First-principles data

Compound & Symmetry & System & Theory & Result \\
\hline
Yb$_2$Te$_5$O$_{13}$ & P$\bar{1}$, #2 & - & r2SCAN+rVV10 & χ (monolayer) 5.02 eV; monolayer thickness excluding van der Waals radii 10.69 angstrom; interlayer spacing in the crystal 10.40 angstrom; shortest interlayer contact distance d$_{min}$ 2.68 angstrom \\
double perovskite Ca$_2$ScSbO$_6$ & - & La$_{\mathrm{Ca}}$ defect, at the chemical potential limit most favorable to the defect & r2SCAN with HSE06 band edges & defect formation energy ΔH$_D$,q (q = +1, E$_F$ = E$_V$) -3.17 eV; defect formation energy ΔH$_D$,q (q = -1, E$_F$ = E$_V$) 6.72 eV \\
GaAlP2 & I-42d & Co on Ga's site & r2SCAN with HSE06 band edges & photoluminescence linewidth at room temperature for recombination of a conduction-band electron with the defect in charge state 0 0.24 eV \\
K2AgSbS4 & Pnn2 & self-trapped electron & r2SCAN+rVV10 & stabilisation energy of the self-trapped state 0.42 eV; level depth from the CBM (E$_{CBM}$ − E) 1.17 eV; lattice distortion energy 0.75 eV; hopping energy barrier E$_{hop}$ 0.28 eV \\